SiH4 adsorbed on Mo(321) with an F precoverage of 10.8 nm⁻² (1.11 nm² of surface per periodic cell) was studied in rev-vdW-DF2 (remark: the layer rearranges into a higher form than its reference, and a lower one may exist; an adsorbed state may be short-lived; it may split as it lands), where its shortest Si-Mo distance (adsorbate Si, surface Mo) equals 2.50 Å, its shortest H-Mo distance (adsorbate H, surface Mo) equals 1.82 Å and its length of the longest Si-H bond within the adsorbed species equals 1.76 Å.